* Sc3Rh4Zn (R-3m): HSE06 (remark: doubtful: it includes the strain energy of another functional's geometry) formation energy from the elements -1.15 eV per atom
* ordered Cd0.25Hg0.25Mg0.5S0.25Se0.75 (Cm): rSCAN (remark: doubtful: it includes the strain energy of another functional's geometry) formation energy from the elements -0.99 eV per atom
* Eu2ZnIn3 (Cm): HSE06 formation energy from the elements -0.50 eV per atom
* Au5SnAs2 (Immm): r2SCAN formation energy from the elements 0.13 eV per atom
* Mo4Cr (I4/m): PET-OMat-S (machine-learned potential) formation energy from the elements 0.05 eV per atom
* VMoPt12Pd2 (I4/mmm): rev-vdW-DF2 (remark: doubtful: it includes the strain energy of another functional's geometry) formation energy from the elements -0.24 eV per atom
* Sb2SSeTe (Cm): r2SCAN+D3(BJ) formation energy from the elements -0.21 eV per atom
* Be2GeSiAsP3 (P1): MACE-MPA-0+D3(BJ) (machine-learned potential) formation energy from the elements -0.29 eV per atom